DFT results

Task: estimate the LDA on r2SCAN+rVV10 geometries result for an unsupported 6-cation-layer HfO₂ (1̄11) slab cleaved from the monoclinic P21/c phase ((2×1) surface supercell, unpassivated, 2 La_Hf + 1 V_O per 87 Å², dopants in the central layers) (remark: not checked against measurements).
Answer: solution energy E_sol of La from hexagonal La₂O₃, with release of monoclinic HfO₂ 1.017 eV per La and unsigned change in vacuum-level step relative to the undoped film 0.36 eV

Task: estimate the r2SCAN+rVV10 result for a free-standing (101) film of 6 cation layers cut from tetragonal (P42/nmc) ZrO2 (indexed on a 3.6 × 3.6 × 5.2 Å cell, bare, doped with 1 La for Zr and 1 F for O per 45 Å² cell, dopants in the middle layers) (remark: not checked against measurements).
Answer: La dopant solution energy vs. hexagonal La₂O₃ and HF taken in and monoclinic ZrO₂ and H₂O expelled -0.734 eV per La and unsigned change in vacuum-level step relative to the undoped film 0.22 eV

Q: What does r2SCAN on r2SCAN+rVV10 geometries give for an unsupported 6-cation-layer Hf₀.₅Zr₀.₅O₂ (1̄11) slab cleaved from the monoclinic P21/c phase (Hf and Zr in alternate planes, with 2 H2O taken up on each face, doped with 1 La for Hf and 1 interstitial H per 44 Å² cell, dopants in the outermost cation layer at the face with the higher vacuum level before doping) (remark: not checked against measurements)?
A: The E_sol (from H₂O and hexagonal La₂O₃, releasing m-HfO₂) is -0.627 eV per La.